Computed values

Bi2MoO6 (Pca21), temperature: 900, bands: hse06, carriers: electrons, doping: 19 by AMSET without the carriers' screening of phonons (r2SCAN's bands fitted to HSE06's, with spin-orbit coupling) -> mobility of electrons at 900 K by AMSET 1 cm²/(V s), mobility of electrons at 900 K by AMSET along the second-best axis 0.0 cm²/(V s), share of polar phonons in the pure crystal's scattering of electrons at 900 K 91 %, rate at which polar phonons scatter electrons in the pure crystal at 900 K 1260.9 per ps, mobility with 10¹⁹ electrons per cm³ at 900 K by AMSET 1 cm²/(V s), conductivity with 10¹⁹ electrons per cm³ at 900 K by AMSET 1 S/cm
Na2InAlGe4 (Cc), temperature: 900, bands: hse06, carriers: electrons, doping: 19 by AMSET without the carriers' screening of phonons (r2SCAN's bands fitted to HSE06's, with spin-orbit coupling) -> mobility of electrons at 900 K by AMSET 43 cm²/(V s), mobility of electrons at 900 K by AMSET along the second-best axis 48 cm²/(V s), share of polar phonons in the pure crystal's scattering of electrons at 900 K 93 %, rate at which polar phonons scatter electrons in the pure crystal at 900 K 71.1 per ps, mobility with 10¹⁹ electrons per cm³ at 900 K by AMSET 38 cm²/(V s), conductivity with 10¹⁹ electrons per cm³ at 900 K by AMSET 63 S/cm
Cu4CdZnO8 (P2/c) by AMSET without the carriers' screening of phonons (r2SCAN's bands fitted to HSE06's, with spin-orbit coupling) -> mobility of electrons at 900 K by AMSET 2 cm²/(V s), peak power factor with electrons at 900 K by AMSET 6.2 μW/(cm K²), Seebeck coefficient with 10¹⁹ electrons per cm³ at 900 K by AMSET -517 μV/K, peak figure of merit with electrons at 900 K for an assumed lattice 0.44, mobility of electrons at 900 K by AMSET along the second-best axis 3 cm²/(V s), rate at which polar phonons scatter electrons in the pure crystal at 900 K 385.4 per ps
Bi6MoO12 (R-3), temperature: 900, bands: hse06, carriers: electrons, doping: 19 by AMSET without the carriers' screening of phonons (r2SCAN's bands fitted to HSE06's, with spin-orbit coupling) -> mobility of electrons at 900 K by AMSET 1 cm²/(V s), mobility of electrons at 900 K by AMSET along the second-best axis 1 cm²/(V s), share of polar phonons in the pure crystal's scattering of electrons at 900 K 99 %, rate at which polar phonons scatter electrons in the pure crystal at 900 K 749.4 per ps, mobility with 10¹⁹ electrons per cm³ at 900 K by AMSET 1 cm²/(V s), conductivity with 10¹⁹ electrons per cm³ at 900 K by AMSET 2 S/cm
Ba3BN3 (P212121), temperature: 900, bands: hse06, carriers: electrons, doping: 19 by AMSET without the carriers' screening of phonons (r2SCAN's bands fitted to HSE06's, with spin-orbit coupling) -> mobility of electrons at 900 K by AMSET 7 cm²/(V s), mobility of electrons at 900 K by AMSET along the second-best axis 7 cm²/(V s), share of polar phonons in the pure crystal's scattering of electrons at 900 K 99 %, rate at which polar phonons scatter electrons in the pure crystal at 900 K 514.6 per ps, mobility with 10¹⁹ electrons per cm³ at 900 K by AMSET 7 cm²/(V s), conductivity with 10¹⁹ electrons per cm³ at 900 K by AMSET 11 S/cm
Pb3(AsO4)2 (P21/c), temperature: 900, bands: hse06, carriers: electrons, doping: 19 by AMSET without the carriers' screening of phonons (r2SCAN's bands fitted to HSE06's, with spin-orbit coupling) -> mobility of electrons at 900 K by AMSET 0.0 cm²/(V s), mobility of electrons at 900 K by AMSET along the second-best axis 0.0 cm²/(V s), share of polar phonons in the pure crystal's scattering of electrons at 900 K 96 %, rate at which polar phonons scatter electrons in the pure crystal at 900 K 1568.6 per ps, mobility with 10¹⁹ electrons per cm³ at 900 K by AMSET 0.0 cm²/(V s), conductivity with 10¹⁹ electrons per cm³ at 900 K by AMSET 1 S/cm
Y2GeI2 (R-3m), temperature: 900, carriers: electrons, doping: 19 by AMSET, without screening, in r2SCAN with spin-orbit coupling -> mobility of electrons at 900 K by AMSET 16 cm²/(V s), Seebeck coefficient with 10¹⁹ electrons per cm³ at 900 K by AMSET -301 μV/K, peak power factor with electrons at 900 K by AMSET 29.2 μW/(cm K²)
YCuZnAs2 (P3m1), temperature: 900, bands: hse06, carriers: electrons, doping: 19 by AMSET without the carriers' screening of phonons (r2SCAN's bands fitted to HSE06's, with spin-orbit coupling) -> mobility of electrons at 900 K by AMSET 30 cm²/(V s), mobility of electrons at 900 K by AMSET along the second-best axis 36 cm²/(V s), share of polar phonons in the pure crystal's scattering of electrons at 900 K 80 %, rate at which polar phonons scatter electrons in the pure crystal at 900 K 96.9 per ps, mobility with 10¹⁹ electrons per cm³ at 900 K by AMSET 29 cm²/(V s), conductivity with 10¹⁹ electrons per cm³ at 900 K by AMSET 88 S/cm